First-principles data

Within derived from the RPA on formation and cohesion (on PBEsol's orbitals), ZrCd in P4/nmm is found to have a RPA-calculated compound formation energy ΔE<sub>f</sub> per Cd of -0.27 eV.